{"formula": "CaGa2As2", "sg": "R-3m", "case": "(11-20) surface, 8.1 Å film", "xc": "PW91", "remark": "doubtful: it includes the strain energy of another functional's geometry", "surface formation energy [J m⁻²]": 0.69}
{"formula": "GaP(110) slab", "case": "17.3-Å-thick slab", "lab value": "surface energy = 1.9 J/m² (zinc-blende, (110) face)", "xc": "DFT-PBE", "surface formation energy [J m⁻²]": 0.74}
{"formula": "CoNiSi4(100) slab", "sg": "Pmmn", "case": "3.8-Å-thick slab", "xc": "DFT (LDA)", "surface formation energy [J m⁻²]": 1.88}
{"formula": "LiAgTe(110) slab", "sg": "F-43m", "case": "11.5-Å-thick slab", "xc": "DFT-PBE", "remark": "doubtful: it includes the strain energy of another functional's geometry", "surface formation energy [J m⁻²]": 0.22}
{"formula": "Cd2ZnTe3(100) slab", "sg": "I-4m2", "case": "6.8-Å-thick slab", "xc": "DFT-PBE", "surface formation energy [J m⁻²]": 0.23}
{"formula": "Ni3AuIn2(100) slab", "sg": "I4mm", "case": "3.9-Å-thick slab", "xc": "MACE-MPA-0 (machine-learned potential)", "surface formation energy [J m⁻²]": 1.01}
{"formula": "Ga3As2Sb", "sg": "P3m1", "case": "(11-20) surface, 6.2 Å film", "xc": "RPBE", "surface formation energy [J m⁻²]": 0.43}
{"formula": "Ca6AuMg(100) slab", "sg": "C2/m", "case": "17.7-Å-thick slab", "xc": "DFT-PBE", "surface formation energy [J m⁻²]": 0.44}